| crystal | case | functional | remark | scatter (1σ) of the core-level Zn 2p binding-energy shift (over 6 sites where that is Zn) [eV] |
|---|---|---|---|---|
| amorphous mixed oxide of indium, gallium and zinc in the atomic proportions 2:3:1 | nearest metal to an H on metal at interstitial H (charge -1) | r2SCAN ΔSCF | not checked against measurements; a learned potential made the glass; some sites include a lasting rearrangement of the glass; most sites probably have a lower form | 0.38 |